Calculated properties

According to DFT-PBEsol, HoSe (I4/mmm) has a magnetic moment per atom of 0.0 μB per atom.

According to PET-OMat-S (machine-learned potential), K₂TiN₂ (P-3m1) ((0001) plane strained biaxially by -1.2%) has an average volume per atom of 19 Å3/atom.

At the DFT-HSE06 level, Mg₂Ta₂O₇ (Fd-3m) (remark: without LO-TO splitting) shows a highest optical phonon frequency at Γ of 975 cm^-1.

According to OFR2, CoPt₂Ni (P4/mmm) has an average volume per atom of 13 Å3/atom.